DFT results

formula, space group, case, theory, result
trigonal ordered Ge0.75Si0.25, "P-3m1, #164", +1.6% uniaxial strain parallel to [0001], GFN1-xTB (tight binding), E_strain 2.134 meV atom⁻¹; σ_uniaxial (tensile > 0) 1.806 GPa
monoclinic Ti3PtSi4, "Pm, #6", +1% uniaxial strain parallel to [010], PET-OMat-S (machine-learned potential), E_strain 0.630 meV atom⁻¹; σ_uniaxial (tensile > 0) 1.104 GPa
rutile (TiO2), -, ε_biax = +1% in the (001) plane, LDA, "E_strain 2.252 meV atom⁻¹; average in-plane normal stress (+ tensile, − compressive) 3.898 GPa"
orthorhombic ordered Hf0.5Zr0.5O2, "Pmmn, #59", +1% uniaxial strain parallel to [010], PBEsol, E_strain 0.851 meV atom⁻¹; σ_uniaxial (tensile > 0) 2.482 GPa
Cr2Fe2C, P4/mmm, -2% uniaxial strain along [001], MACE-MPA-0 (machine-learned potential), E_strain 5.046 meV atom⁻¹; σ_uniaxial (tensile > 0) -7.743 GPa
La5AgPb3, P63/mcm, +2.4% biaxial strain in the (10-10) plane, MACE-MPA-0 (machine-learned potential), "E_strain 5.444 meV atom⁻¹; average in-plane normal stress (+ tensile, − compressive) 1.061 GPa"
cubic BaTiO3, -, +1% uniaxial strain parallel to [110], rigid-ion Morse (force field), E_strain 0.903 meV atom⁻¹; σ_uniaxial (tensile > 0) 2.241 GPa
zinc-blende InN, -, ε_biax = -3% in the (001) plane, PBEsol, "E_strain 13.03 meV atom⁻¹; average in-plane normal stress (+ tensile, − compressive) -4.492 GPa"